First-principles data

Crystal & Space group & System & lab value & Functional & Remark & Result \\
\hline
orthorhombic Ba$_2$MgAs$_2$ & Cmc2$_1$, No. 36 & - & - & r²SCAN + spin-orbit coupling & The undoped crystal's own electrons and holes change the coefficient by 10 μV/K or more up to 10¹⁸ per cm³ at 900 K, and the second set's often at heavier doping and lower temperature too. Those values hang on the gap, and on giving electrons and holes the same relaxation time. r2SCAN usually makes a gap too narrow. HSE06 gives these bands a gap of 1.40 eV & intrinsic Seebeck coefficient at 600 K with DOS scattering -591 uV/K; intrinsic Seebeck coefficient at 900 K with DOS scattering -476 uV/K \\
tetragonal Y$_2$AgAu$_3$Al$_4$ & P$\bar{4}$m2, No. 115 & - & - & DFT (r2SCAN) & - & phonon energy at 50% accumulation of the 77 K electrical resistivity 10 meV \\
rhombohedral Ba$_6$Ni$_5$O$_{15}$ & R32, No. 155 & - & - & r²SCAN+U & - & percent change in lattice parameter a per 1% change in volume 0.38; % change in c per 1% change in cell volume 0.24 \\
rock-salt calcium telluride & Fm$\bar{3}$m, No. 225 & - & - & HSE06 + spin-orbit coupling & - & intrinsic thermopower at 900 K -245 uV/K \\
tetragonal Ba$_2$OTe & P4/nmm, No. 129 & at 600 K & - & r²SCAN+rVV10 & - & force from third-order IFCs as % of that from second-order IFCs at classical thermal displacements 27; Γ$_{4ph}$ as a percentage of Γ$_{total}$ for heat-carrying phonons 24; percentage of κ$_{lat}$ carried by phonon coherences 12 \\
SrMgGe & Pnma & holes & - & HSE06 + spin-orbit coupling & - & thermoelectric power (TEP) at 900 K with doping of 1e+18 per cubic centimetre -60 uV/K; thermoelectric power (TEP) at 900 K with doping of 1e+19 per cubic centimetre 101 uV/K; thermoelectric power (TEP) at 900 K with doping of 1e+20 per cubic centimetre 222 uV/K; thermoelectric power (TEP) at 900 K with doping of 1e+21 per cubic centimetre 92 uV/K \\
monoclinic SrCr$_2$F$_6$ & C2/m, No. 12 & at 300 K & - & r²SCAN+U & - & κ$_L$ along a in a single 100 nm grain 1.2 W/(m K); lattice thermal conductivity along the b axis within a single 100 nm grain 1.8 W/(m K); lattice thermal conductivity along the c axis within a single 100 nm grain 1.5 W/(m K) \\
triclinic K$_2$GeSe$_3$ & P$\bar{1}$, No. 2 & valence-band holes & - & r²SCAN + spin-orbit coupling & - & thermoelectric power (TEP) at room temperature with doping of 1e+18 per cubic centimetre 699 uV/K; thermoelectric power (TEP) at room temperature with doping of 1e+19 per cubic centimetre 501 uV/K; thermoelectric power (TEP) at room temperature with doping of 1e+20 per cubic centimetre 304 uV/K; thermoelectric power (TEP) at room temperature with doping of 1e+21 per cubic centimetre 121 uV/K \\
chalcopyrite LiInSe2 & I-42d & - & - & r²SCAN+rVV10 & without LO-TO splitting & highest phonon wavenumber at q = 0 (without LO–TO splitting) 359 cm^-1 \\
monoclinic CaYBiSe$_4$ & P2/m, No. 10 & at 300 K & - & r²SCAN+rVV10 & - & phonon frequency below which 50% of the heat is carried 44 cm^-1; phonon frequency below which 90% of the heat is carried 144 cm^-1 \\
orthorhombic Ba$_2$TaO$_3$N & Cmcm, No. 63 & valence-band holes & - & HSE06 + spin-orbit coupling & - & thermoelectric power (TEP) at 600 K with doping of 1e+18 per cubic centimetre 589 uV/K; thermoelectric power (TEP) at 600 K with doping of 1e+19 per cubic centimetre 390 uV/K; thermoelectric power (TEP) at 600 K with doping of 1e+20 per cubic centimetre 194 uV/K; thermoelectric power (TEP) at 600 K with doping of 1e+21 per cubic centimetre 41 uV/K \\
NiAs-type platinum monobismuthide & P6$_3$/mmc, No. 194 & - & - & PBEsol + spin-orbit coupling & - & superconducting gap parameter Δ 0.12 meV; London penetration length 38 nm; ξ 1000 nm; phonon-enhanced Sommerfeld coefficient 3.4 mJ/(K² mol of formula units); spin-summed density of states at the Fermi energy 0.47 per eV per atom; Drude plasma frequency 6.4 eV \\
CrGeMoO6 & P42nm & - & - & r²SCAN+U and HSE06 & - & electronic contribution to the dielectric constant 5.72; lattice contribution to the static dielectric constant 13.7; refractive index 2.39; linear birefringence 0.161; sub-bandgap reflectance 0.168; high-frequency polarizability α$_∞$ 13.3 Å³ per formula unit \\
orthorhombic BaAl$_2$Te$_2$Se$_2$ & Cccm, No. 66 & valence-band holes & - & HSE06 + spin-orbit coupling & - & thermoelectric power (TEP) at 600 K with doping of 1e+18 per cubic centimetre 602 uV/K; thermoelectric power (TEP) at 600 K with doping of 1e+19 per cubic centimetre 404 uV/K; thermoelectric power (TEP) at 600 K with doping of 1e+20 per cubic centimetre 214 uV/K; thermoelectric power (TEP) at 600 K with doping of 1e+21 per cubic centimetre 68 uV/K \\
cubic platinum(IV) sulfide & Fd$\bar{3}$m, No. 227 & - & PtS2 (P-3m1): formation enthalpy = -26.64 kcal/mol (298 K) & DFT (r2SCAN) & - & ΔH$_f$ -0.45 eV per atom \\
orthorhombic Co$_6$Al$_5$Si & Cmmm, No. 65 & - & - & DFT (r2SCAN) & - & dω/dP of the highest-frequency phonon 3.0 cm-1/GPa; Grüneisen parameter of the highest-frequency mode 1.32; lowest mode Grüneisen constant from 50 cm-1 upwards 1.32; B 192 GPa \\
monoclinic BaW$_2$TeO$_9$ & P2$_1$, No. 4 & - & - & DFT (r2SCAN) & - & ω$_{max}$ 956 cm^-1; frequency of the uppermost LO branch as q → 0 954 cm^-1; arithmetic mean of the phonon frequencies 366 cm^-1; θ$_D$ (from mean phonon frequency) 702 K; largest phonon DOS gap 69 cm^-1; energy of zero-point lattice vibrations 68.0 meV per atom \\
trigonal Sr$_3$Mn$_2$RhO$_9$ & P$\bar{3}$m1, No. 164 & - & - & r²SCAN+U & has imaginary modes & most imaginary phonon frequency -114 cm^-1 \\
trigonal LiYCu$_2$P$_2$ & P$\bar{3}$m1, No. 164 & - & - & r²SCAN + spin-orbit coupling & The undoped crystal's own electrons and holes change the coefficient by 10 μV/K or more up to 10²⁰ per cm³ at 300 K, up to 10²¹ at 600 K and up to 10²¹ at 900 K, and the second set's often at heavier doping and lower temperature too. Those values, of which some even have their sign reversed, hang on the overlap, and on giving electrons and holes the same relaxation time. r2SCAN can close a real gap. HSE06 gives these bands no gap & electrical conductivity per relaxation time σ/τ of the undoped material at room temperature 68 ×10¹⁸ per Ω m s; electrical conductivity per relaxation time σ/τ of the undoped material at 600 K 69 ×10¹⁸ per Ω m s; electrical conductivity per relaxation time σ/τ of the undoped material at 900 K 72 ×10¹⁸ per Ω m s \\
belovite-type NaSr$_3$Gd(PO$_4$)$_3$F & - & at 300 K & - & DFT (r2SCAN) & - & median mean free path Λ of thermal energy carriers 15 nm; median group velocity of heat-carrying phonons 2.6 km s⁻¹; median heat-carrier lifetime 4.6 ps \\
monoclinic Ag$_2$In$_2$GeSe$_6$ & Cc, No. 9 & - & - & r²SCAN + spin-orbit coupling & The undoped crystal's own electrons and holes change the coefficient by 10 μV/K or more up to 10¹⁹ per cm³ at 900 K, and the second set's often at heavier doping and lower temperature too. Those values, of which some even have their sign reversed, hang on the gap, and on giving electrons and holes the same relaxation time. r2SCAN usually makes a gap too narrow. HSE06 gives these bands a gap of 1.34 eV & thermopower S (undoped, best-conducting direction, 600 K) -577 uV/K; thermopower S (undoped, best-conducting direction, 900 K) -427 uV/K; undoped Seebeck coefficient along the second-best conducting direction at 600 K -590 uV/K; undoped Seebeck coefficient along the second-best conducting direction at 900 K -407 uV/K; undoped Seebeck coefficient along the third-best conducting direction at 600 K -500 uV/K; undoped Seebeck coefficient along the third-best conducting direction at 900 K -358 uV/K \\
orthorhombic Rb$_2$SiAs$_2$ & Ibam, No. 72 & valence-band holes & - & r²SCAN + spin-orbit coupling & - & thermoelectric power (TEP) at 900 K with doping of 1e+18 per cubic centimetre 670 uV/K; thermoelectric power (TEP) at 900 K with doping of 1e+19 per cubic centimetre 477 uV/K; thermoelectric power (TEP) at 900 K with doping of 1e+20 per cubic centimetre 283 uV/K; thermoelectric power (TEP) at 900 K with doping of 1e+21 per cubic centimetre 105 uV/K \\
cubic Ti$_3$VN$_4$ & Pm$\bar{3}$m, No. 221 & - & - & DFT (r2SCAN) & - & mean onsite force constant of the titanium atoms 194 N/m; mean onsite force constant of the vanadium atoms 201 N/m; mean onsite force constant of the nitrogen atoms 245 N/m \\
TlCuAsO4 & C2/c & - & - & r²SCAN and HSE06 & - & electronic contribution to the dielectric constant 3.61; lattice contribution to the static dielectric constant 5.51; refractive index 1.90; linear birefringence 0.130; sub-bandgap reflectance 0.096; high-frequency polarizability α$_∞$ 12.5 Å³ per formula unit \\